First-principles data

According to r2SCAN, a neutral Ag-site vacancy (V_Ag) in AgSnF6 (space group P-1) (32-atom supercell, referenced to the pure elements) has a formation enthalpy of 4.3 eV.
At the r²SCAN+rVV10 level, MAX-phase Cr2AlC shows a DOS within ~0.4 eV of EF of 0.772 states/eV per atom.
According to PBEsol, CrPd5Ru3 (space group Imm2) has a calculated density of 11.93 g/cc, an average nearest-neighbour interatomic distance of 2.597 Å, a cell length a of 3.771 Å, a unit-cell parameter b of 8.091 Å, a lattice parameter c of 8.097 Å and an average distance from Ru to its 12 nearest neighbors of 2.684 Å.
According to r²SCAN+rVV10, Ge2Se3 (space group C2/m) has a DOS within ~0.4 eV of EF of 0.422 states/eV per atom.
According to PBEsol, In substituting for Ga in Ca2Mg3Ga (space group R-3m) (1 in 4) has a substitution energy of -0.2 eV.
According to PET-OMat-S (machine-learned potential), neutral antisite In on the Au sublattice (In_Au) in Pd2Au3AgIn3 (space group P-62m) (27-atom supercell, referenced to the pure elements) has a formation enthalpy of 0.0 eV.
At the r2SCAN level, Sn on the Al site (Sn_Al) (3-fold site) in Ba2Al (space group P-62m) (doped with 11.1% tin) shows a cell length a of 9.012 Å, a lattice parameter c of 5.611 Å, an average bond length at the dopant site (3 nearest neighbors) of 3.480 Å and a change in average atomic volume of 0.109 %.
At the HSE06 level, Ge2OF4 (space group Cc) shows a calculated widest DOS gap near the Fermi level EF of 5.150 eV and a calculated energy gap between occupied and unoccupied states of 5.150 eV.